Computed values

Ge1 Pt1 Se1 (Pca21, #29), Vac_Se | r²SCAN with HSE06 band edges (remark: further charges may be stable) | emission width at 300 K (hole capture at charge 0) 0.20 eV
N2 Sr2 Zn1 (I4/mmm, #139), Sr_Zn | r²SCAN with HSE06 band edges | emission width at 300 K (electron capture at charge +1) 0.38 eV
Cu2 Mo1 Se4 (P-42m, #111), Vac_Se | r²SCAN+rVV10 with HSE06 band edges | emission width at 300 K (electron capture at charge +1) 0.29 eV
Cd3 S2 Se1 (Fdd2, #43), Se_Cd, site 16b at 0.01 0.08 0.5 | r²SCAN+rVV10 with HSE06 band edges | emission width at 300 K (electron capture at charge +1) 0.41 eV
Al1 Ga1 S4 Sr1 (P4/nbm, #125), H_i | r²SCAN with HSE06 band edges | emission width at 300 K (hole capture at charge -1) 0.58 eV
B6 Ca1 O18 Sr6 Zr1 (R-3, #148), La_Ca | r²SCAN with HSE06 band edges (remark: further charges may be stable) | emission width at 300 K (hole capture at charge 0) 0.78 eV
Cd1 Cu2 S3 Se1 Si1 (Cm, #8), P_Si | r²SCAN with HSE06 band edges | emission width at 300 K (hole capture at charge 0) 0.37 eV
Bi2 O4 Sr1 (C2/m, #12), Pb_Bi, site 4i at 0.42 0 0.73 | r²SCAN+rVV10 with HSE06 band edges | emission width at 300 K (electron capture at charge 0) 0.50 eV
F6 Sn1 Zn1 (R-3, #148), O_F | r²SCAN with HSE06 band edges | emission width at 300 K (hole capture at charge -1) 0.75 eV
orthorhombic GeS2, As_Ge, site 8a at 0 0 0 | r²SCAN+rVV10 with HSE06 band edges | emission width at 300 K (electron capture at charge +1) 0.55 eV
tetragonal BaTiO3 (P4mm), Cu on Ti's site | r²SCAN with HSE06 band edges (remark: further charges may be stable; By its imaginary polar vibration the perfect crystal would distort at 0 K, and these numbers are for the undistorted form) | emission width at 300 K (electron capture at charge -1) 0.65 eV
Li4TaNb3O12 (R3), O vacancy, site 9b at 0.01 0.38 0.47 | r²SCAN with HSE06 band edges (remark: further charges may be stable) | emission width at 300 K (hole capture at charge +1) 0.68 eV
pyrope (Mg3Al2Si3O12), Ti_Al | r²SCAN with HSE06 band edges | emission width at 300 K (hole capture at charge 0) 0.82 eV
Cd7 Hg1 Te8 (F-43m, #216), Te_Hg | HSE06 (remark: further charges may be stable) | emission width at 300 K (electron capture at charge +1) 0.34 eV
Li3 S4 Ti1 Tl1 (P-43m, #215), Vac_Ti | r²SCAN+rVV10 with HSE06 band edges (remark: further charges may be stable) | emission width at 300 K (electron capture at charge +1) 0.49 eV
orthorhombic CaH2, In_Ca | r²SCAN with HSE06 band edges (remark: further charges may be stable) | emission width at 300 K (hole capture at charge -1) 0.69 eV
scheelite ScVO4, Sc_i | r²SCAN with HSE06 band edges | emission width at 300 K (hole capture at charge +2) 0.62 eV
θ-Al2O3 (C2/m, #12), Be_Al, site 4i at 0.09 0 0.3 | HSE06 (remark: further charges may be stable) | emission width at 300 K (electron capture at charge 0) 0.87 eV
Ba3 O7 Sr4 (Immm, #71), Vac_Ba, site 4i at 0 0 0.15 | r²SCAN with HSE06 band edges (remark: further charges may be stable) | emission width at 300 K (electron capture at charge -1) 0.53 eV
kesterite-type Ag2ZnGeSe4, substitutional thulium impurity at the silver site, site 2c at 0 0.5 0.25 | r²SCAN with HSE06 band edges (remark: further charges may be stable) | emission width at 300 K (hole capture at charge 0) 0.33 eV
O9 Pb3 Ti2 Zr1 (Cm, #8), Nb_Zr | r²SCAN with HSE06 band edges | emission width at 300 K (hole capture at charge 0) 0.41 eV
IrF3 (R-3c), F vacancy | r²SCAN with HSE06 band edges (remark: further charges may be stable) | emission width at 300 K (hole capture at charge -1) 0.24 eV
tetragonal rutile SnO2, Pt_Sn | HSE06 | emission width at 300 K (electron capture at charge +1) 0.60 eV
2H-BaNiO3 (P63/mmc), Co on Ni's site | r²SCAN with HSE06 band edges | emission width at 300 K (electron capture at charge +1) 0.44 eV